Within r²SCAN, RhCu2O2F (space group C2/m) is found to have a density of 6.38 g/cm^3, a decomposition energy (negative if stable) of 226 meV/atom, a cohesive energy of 4.06 eV/atom and a DOS at EF of 0.34 per eV per atom.
Within r²SCAN, CaGePN3 (space group Cmc21) is found to have a density of 3.68 g/cm^3, a cohesive energy of 4.78 eV/atom and a DOS at EF of 0.01 per eV per atom.
When FeF3 (R-3c) is measured, the density is 3.52 g/cm³ (293 K). cubic FeF3 (space group Pm-3m) was studied in r²SCAN+U, where its density equals 3.27 g/cm^3.
Within r²SCAN, PdGd2BaO5 (space group P4/mbm) is found to have a density of 8.25 g/cm^3, a decomposition energy (negative if stable) of -19 meV/atom and a cohesive energy of 6.05 eV/atom.
ordered ZnTe0.6Se0.4 (space group P1) was studied in r²SCAN+rVV10, where its density equals 5.60 g/cm^3, its decomposition energy (negative if stable) equals 14 meV/atom and its cohesive energy equals 2.77 eV/atom.
Pd6Ni2Te (space group Immm) was studied in r²SCAN, where its density equals 10.93 g/cm^3, its cohesive energy equals 4.07 eV/atom and its DOS at EF equals 0.593 per eV per atom.
Within r²SCAN+rVV10, ordered Sn0.25Ge0.75Te (space group R3m) is found to have a density of 6.10 g/cm^3, a decomposition energy (negative if stable) of 38 meV/atom and a cohesive energy of 3.29 eV/atom.
Within r²SCAN, Ga2LaLi3 (space group C2/m) is found to have a density of 4.17 g/cm^3, a decomposition energy (negative if stable) of 32 meV/atom, a cohesive energy of 2.77 eV/atom and a DOS at EF of 0.47 per eV per atom.